Sn5Ge6Si3 (R3m, no. 160) was studied in GFN1-xTB (tight binding), where its elastic tensor component C44 equals 18.17 GPa, its VRH Poisson's ratio equals 0.364, its Vickers hardness (empirical model) equals 2.828 GPa, its polycrystalline longitudinal elastic wave velocity vl equals 4.213 km s⁻¹, its polycrystalline transverse sound velocity equals 1.945 km s⁻¹ and its θD from the mean sound velocity equals 218.3 K.
Within PET-OMAD-S (machine-learned potential), GaAlP2 (P-4m2) is found to have a V/N of 20.3 Å³ per atom.